First-principles data

With r2SCAN meta-GGA, we obtain for Re$_2$Os$_5$B$_4$ (R$\bar{3}$m) a bulk modulus of 383 GPa. With r2SCAN meta-GGA, we obtain for Lu$_3$HgC (Pm$\bar{3}$m) a bulk modulus of 94 GPa. With DFT (PBE), we obtain for Cr2MnC2 (Pnma) a bulk modulus of 332 GPa. Calculations on ditungsten boride (W$_2$B) (I4/mcm) with DFT (PBE) yield a bulk modulus of 330 GPa. Calculations on GdBiV2O8 (I-4) with r2SCAN meta-GGA yield a bulk modulus of 145 GPa. Calculations on Mn$_2$NiSi$_6$ (Cmmm) (NM calculation) with r2SCAN meta-GGA yield a bulk modulus of 184 GPa. With DFT (PBE), we obtain for Y$_2$Ni$_{17}$ (R$\bar{3}$m) a bulk modulus of 160 GPa. With DFT (PBE), we obtain for Ba2Ti3Mo2O9 (P4/mmm) (no spin) a bulk modulus of 180 GPa.